Task: estimate the r2SCAN+rVV10 result for the band of the twist of SiH2 bonded to C and Si (mixed with the rock of CH3 bonded to Si; one mode per cell) at the reacting site after the step SiH3CH3(g) → SiH2CH3* + H* (at the two atoms of one dimer (bare Si and bare Si)) on clean Si(001)-2×1 (2.4 nm² cell) (remark: not checked against measurements; this method's intensities are noisy on Si and Ge, and weak ones by twofold or more; the product may have lower forms).
Answer: per-cell infrared absorption intensity for light polarized normal to the surface 0.1 km/mol

Task: estimate the DFT-PBEsol result for the band of the scissor of NH2 bonded to Si (one mode per cell) at the reacting site after the step N-H* + Hf(NEtMe)4 → N-Hf(NEtMe)3* + HNEtMe on α-cristobalite SiO₂(101) surface with 4.9 NH₂/nm² (1.6 nm² cell) (remark: not checked against measurements; one of several forms of this termination; the product may have lower forms).
Answer: per-cell infrared absorption intensity for light polarized normal to the surface 11 km/mol